First-principles data

Formula & Space group & Case & Theory & Remark & Result \\
\hline
3C-SiC & F-43m & Mn on C's site, charge +2, 3 unpaired electrons, Mn relaxed off the site, like an interstitial beside a vacancy, no free-carrier scattering, 1e20 defects/cm³ & r2SCAN + T-matrix and Boltzmann transport & this method missed its lab check on dopants that give free carriers; the defect's scattering is probably a little low; leaves out scattering by the defect's spin or reorientation; may not be converged in the phonon mesh & lattice thermal conductivity at 300 K with defect scattering from force-constant changes only 203 W/mK \\
AlAs (aluminium arsenide) & - & point defect P$_{Al}$, neutral, 1e20 defects/cm³ & HSE06 (partly with r2SCAN force constants) + T-matrix and Boltzmann transport & the same calculation in r2SCAN missed its lab check; from a small supercell, whose images affect the defect strongly; the force constants are rough & 300 K lattice thermal conductivity with phonon MFPs boundary-limited to 20 nm 6.59 W/mK; 300 K lattice thermal conductivity with phonon MFPs boundary-limited to 100 nm 12.2 W/mK; 300 K lattice thermal conductivity with phonon MFPs boundary-limited to 1000 nm 17.9 W/mK \\